First-principles data

1. low-density non-crystalline InGaZnO<sub>4</sub> (mass density 4.75 g/cm³), O atom (bonded to 1 In and 2 Zn at 1.88 to 2.14 Å), defect-free, melt-quenched sample 1: LAK on r²SCAN geometries (remark: such values missed their lab check; a learned potential made the glass; the sign means little, as η is near 1) NQCC C_Q for ¹⁷O -3.03 MHz